First-principles data

amorphous InGaZnO4 of low density (5.53 g/cm³), In atom (bonded to 6 O at 2.10 to 2.55 Å), defect-free, quenched sample 1 by r²SCAN with semicore states (remark: such values missed their lab check, which had only other elements; a learned potential made the glass) -> QCC C_Q for In-115 243 MHz